Calculated properties

Q: What does r2SCAN meta-GGA give for Hf2Pd2Au [Cmcm]?
A: The electric field gradient Vzz at Au is -13.1 ×10²¹ V/m², the quadrupole asymmetry parameter for gold is 0.07, the magnitude of the Au quadrupole coupling constant is 174 MHz and the highest-frequency Au NQR line is 86.9 MHz.

Task: estimate the r2SCAN meta-GGA result for SrRhIrAs2 [I-4m2].
Answer: electric field gradient Vzz at Rh 0.46 ×10²¹ V/m²

Q: What does r2SCAN meta-GGA give for CsK2AuO2 [Pnma]?
A: The electric field gradient Vzz at Au is -58.1 ×10²¹ V/m², the quadrupole asymmetry parameter for gold is 0.00, the magnitude of the Au quadrupole coupling constant is 769 MHz and the highest-frequency Au NQR line is 384 MHz.

Q: What does r2SCAN meta-GGA give for Sr2Pd3PtGe4 [#115]?
A: The electric field gradient Vzz at Pt is 6.75 ×10²¹ V/m² and the quadrupole asymmetry parameter for platinum is 0.00.

Task: estimate the r2SCAN meta-GGA result for Ca7Au3 [#186].
Answer: electric field gradient Vzz at Au 12.6 ×10²¹ V/m², quadrupole asymmetry parameter for gold 0.55, magnitude of the Au quadrupole coupling constant 167 MHz and highest-frequency Au NQR line 87.8 MHz

Q: What does r2SCAN meta-GGA give for MgPtGe2 [#63]?
A: The electric field gradient Vzz at Pt is -2.09 ×10²¹ V/m² and the quadrupole asymmetry parameter for platinum is 0.65.

Task: estimate the r2SCAN meta-GGA result for BaPt2Ge2 [#139].
Answer: electric field gradient Vzz at Pt 6.62 ×10²¹ V/m² and quadrupole asymmetry parameter for platinum 0.00

Q: What does r2SCAN meta-GGA give for KPtSn3 [I4mm]?
A: The electric field gradient Vzz at Pt is -2.96 ×10²¹ V/m² and the quadrupole asymmetry parameter for platinum is 0.00.

Q: What does r2SCAN meta-GGA give for Hf2PtCu [#11]?
A: The electric field gradient Vzz at Pt is 26.4 ×10²¹ V/m² and the quadrupole asymmetry parameter for platinum is 0.06.

Q: What does r2SCAN meta-GGA give for Ca8PtIn2 [#12]?
A: The electric field gradient Vzz at Pt is 11.0 ×10²¹ V/m² and the quadrupole asymmetry parameter for platinum is 0.16.

Q: What does r2SCAN+rVV10 give for C10H16Cl3N5Os [C2/c]?
A: The electric field gradient Vzz at Os is 29.1 ×10²¹ V/m², the quadrupole asymmetry parameter for osmium is 0.93, the magnitude of the Os quadrupole coupling constant is 605 MHz and the highest-frequency Os NQR line is 343 MHz.

Task: estimate the r2SCAN+rVV10 result for Rb3CaHg2Cl9 [#164].
Answer: electric field gradient Vzz at Hg 0.00 ×10²¹ V/m²

Task: estimate the r2SCAN meta-GGA result for V2CrIrN [#123].
Answer: electric field gradient Vzz at Ir -2.89 ×10²¹ V/m², quadrupole asymmetry parameter for iridium 0.19, magnitude of the Ir quadrupole coupling constant 57.0 MHz and highest-frequency Ir NQR line 28.7 MHz

Q: What does r2SCAN meta-GGA give for AgAuS3 [#14]?
A: The electric field gradient Vzz at Au is -49.2 ×10²¹ V/m², the quadrupole asymmetry parameter for gold is 0.17, the magnitude of the Au quadrupole coupling constant is 650 MHz and the highest-frequency Au NQR line is 327 MHz.

Q: What does r2SCAN meta-GGA give for CaPtInSn [#12]?
A: The electric field gradient Vzz at Pt is -7.19 ×10²¹ V/m² and the quadrupole asymmetry parameter for platinum is 0.73.

Q: What does r2SCAN meta-GGA give for Ba3InRuIrO9 [#186]?
A: The electric field gradient Vzz at Ir is 38.7 ×10²¹ V/m², the quadrupole asymmetry parameter for iridium is 0.07, the magnitude of the Ir quadrupole coupling constant is 764 MHz and the highest-frequency Ir NQR line is 382 MHz.